orthorhombic Ge$_7$S$_2$Se$_5$ (Immm) | PBE | volume per atom: 22.0 Å3/atom
CdZnTe2 (P3m1) | r2SCAN | compression modulus: 44 GPa
rhombohedral Na$_2$TaNbO$_6$ (R3), (0001) plane strained biaxially by +1.5% | PBE | lowest zone-centre optic mode frequency (negative when imaginary): 134.8 cm-1
orthorhombic BaSrZrTiO$_6$ (Pmm2) | GW (G0W0@PBEsol) | calculated lowest direct bandgap: 4.198 eV